According to CAM-B3LYP, Ga2TeSe4 (No. 87) (uniaxially strained by +2% along [001], zero transverse strain) has a calculated band gap of 4.81 eV.